First-principles data

non-crystalline SiO$_2$ with 4.1 surface OH groups per square nanometer, hydridodimethylaluminium adsorbed on a full inhibitor layer of (dimethylamino)trimethylsilane (bound by SiMe3(NMe2) + H* → SiC3H9* + C2H7N; 2.8 per nm²), less one molecule per cell,, 1.45 nm² surface unit cell / r2SCAN+rVV10 (remark: not checked against measurements; one patch of a glass that a learned potential made; the slab has a lower form) / energy of molecular adsorption, with negative values meaning bound -0.99 eV
non-crystalline Al$_2$O$_3$ with 7.2 surface OH groups per square nanometer, GaCl3 adsorbed on a full inhibitor layer of aniline (bound by aniline + OH* → C6H6N* + H2O; 4.5 per nm²), less one molecule per cell,, 1.11 nm² surface unit cell / optB88-vdW//r2SCAN+rVV10 (remark: not checked against measurements; it binds more strongly between the inhibitors; one patch of a glass that a learned potential made; the slab has a lower form) / energy of molecular adsorption, with negative values meaning bound -1.26 eV
bare TiN(100), bis(acetylacetonato)dicarbonylruthenium adsorbed on a full inhibitor layer of butanethiol (bound by BuSH → C4H9S* + ½ H2; 5.6 per nm²), less one molecule per cell,, 1.78 nm² cell / optB88-vdW//r2SCAN+rVV10 (remark: not checked against measurements; its electronic state is in doubt; the reference layer relaxed to a lower form) / energy of molecular adsorption, with negative values meaning bound -0.80 eV
clean amorphous HfO$_2$, tricarbonyl(trimethylenemethane)ruthenium adsorbed on a full inhibitor layer of (dimethylamino)trimethylsilane (bound by SiMe3(NMe2) → SiC3H9* + C2H6N*; 0.8 per nm²), 1.19 nm² surface unit cell / HSE06-D3(BJ)//r2SCAN+rVV10 (remark: not checked against measurements; one patch of a glass that a learned potential made) / energy of molecular adsorption, with negative values meaning bound -1.12 eV
clean (111) surface of copper, H2O adsorbed on a full inhibitor layer of 1-hexyne (bound by BuCCH → C6H9* + ½ H2; 6.1 per nm²), 1.48 nm² surface unit cell / optB88-vdW//r2SCAN+rVV10 (remark: r2SCAN+rVV10 missed its lab check on layers' densities and losses; includes a rearrangement of the surface) / energy of molecular adsorption, with negative values meaning bound -0.11 eV
clean (110) surface of tungsten, triisobutylaluminium adsorbed on a full inhibitor layer of (dimethylamino)trimethylsilane (bound by SiMe3(NMe2) → SiC5H14N* + ½ H2; 2.0 per nm²), less one molecule per cell,, 1.48 nm² surface unit cell / rev-vdW-DF2//r2SCAN+rVV10 (remark: not checked against measurements) / energy of molecular adsorption, with negative values meaning bound -1.67 eV
clean (0001) surface of ruthenium, tricarbonyl(trimethylenemethane)ruthenium adsorbed on a full inhibitor layer of phenol (bound by phenol → C6H5O* + ½ H2; 2.5 per nm²), less one molecule per cell,, 1.57 nm² surface unit cell / optB88-vdW//r2SCAN+rVV10 (remark: not checked against measurements) / energy of molecular adsorption, with negative values meaning bound -3.35 eV
bare WC(0001), W termination, MoO2Cl2 adsorbed, 0.88 nm² surface unit cell / rev-vdW-DF2//r2SCAN+rVV10 (remark: not checked against measurements; a bond of the adsorbed molecule is much longer than in the gas; a lower, reacted state exists; a structure isn't fully relaxed) / energy of molecular adsorption, with negative values meaning bound -4.07 eV